Simulation summary

We ran HSE06 on r²SCAN geometries on a Zn atom (bonded to 4 O; 3.59 Å from the defect) at interstitial H (charge -1; as a hydroxyl; nearest metals Ga at 2.4 Å, Zn at 2.5 Å, Ga at 3.1 Å, Ga at 3.6 Å and Zn at 3.6 Å) in low-density a-InGaZnO$_{4}$ (ρ = 5.24 g/cm³) (remark: such values missed their lab check; a learned potential made the glass; it may ionize in a larger cell; metals trap two of the electrons, and in HSE06 such forms are almost never as stable as charge +1; includes a lasting rearrangement of the glass) and found that its quadrupole coupling C_Q of ⁶⁷Zn is 22.3 MHz.